reaction ZrHCp2Cl* + H* → ZrCp2Cl* + H2* on Al-terminated D023-ZrAl3(110)
functional: rev-vdW-DF2
transition-state Zr–H bond length for the bond being broken: 2.31 Å
forming H–H bond length in the transition state: 0.94 Å
abs(ν$_{imag}$) at the TS, rigid slab: 526 cm-1
Bader charge on the adsorbate in the transition state (net): -0.59 e
ZPE correction to the forward barrier: -0.08 eV